Simulation summary

formula & system & functional & remark & harmonic wavenumber [cm-1] \\
\hline
amorphous SiO$_2$ surface model (OH coverage = 4.1 nm⁻²) & band of the rock of CH3 bonded to N (the 2nd highest in wavenumber of 6 such; one mode per cell) at the reacting site after the step O-H* + SiMe2(NMe2)2 → O-SiMe(NMe2)2* + CH4, computational cell 1.5 nm² in area & rev-vdW-DF2 & such values missed their lab check in r2SCAN+rVV10; one small patch, and a learned potential made the glass; the product may have lower forms & 1227 \\